Computed values

HSE06 hybrid DFT run on corundum (Al2O3), diffusion of interstitial Pt, path: the lowest for long-range travel, charge +2 (remark: a change of spin could lower the barrier; a rival form or path lies close; not checked against measurements) finished: migration volume (positive if pressure raises the barrier) = 6.5 Å3
r2SCAN meta-GGA run on sphalerite (ZnS), diffusion of interstitial Al, path: the lowest for long-range travel, charge +1 (remark: a rival form or path lies close; not checked against measurements) finished: migration volume (positive if pressure raises the barrier) = 5.7 Å3, dE_m/dε for in-plane biaxial strain, (001) plane (ε > 0 in tension, min. over orientations) = -25 meV/%, dE_m/dε for in-plane biaxial strain, (001) plane (ε > 0 in tension, max. over orientations) = -18 meV/%, smallest signed change in migration barrier per unit tensile strain over all orientations, uniaxial stress along [110] = -60 meV/%, max. dE_m/dε over orientations (uniaxial stress ∥ [110], tensile ε > 0) = 42 meV/%
r2SCAN meta-GGA run on sinoite (Si2N2O), diffusion of interstitial Co, path: the lowest for long-range travel along one line, charge 0 (remark: a rival form or path lies close; not checked against measurements) finished: migration volume (positive if pressure raises the barrier) = 0.2 Å3
HSE06 hybrid DFT run on cubic Sc2O3 (Ia-3), F migration by the vacancy mechanism, path: the lowest for long-range travel, on O's site, paired with a vacancy of O, charge +3 (remark: the pair may not be bound; a rival form or path lies close; not checked against measurements) finished: migration volume (positive if pressure raises the barrier) = 3.7 Å3, dE_m/dε for in-plane biaxial strain, (001) plane (ε > 0 in tension, min. over orientations) = -87 meV/%, dE_m/dε for in-plane biaxial strain, (001) plane (ε > 0 in tension, max. over orientations) = -20 meV/%, smallest signed change in migration barrier per unit tensile strain over all orientations, uniaxial stress along [110] = -54 meV/%, max. dE_m/dε over orientations (uniaxial stress ∥ [110], tensile ε > 0) = 19 meV/%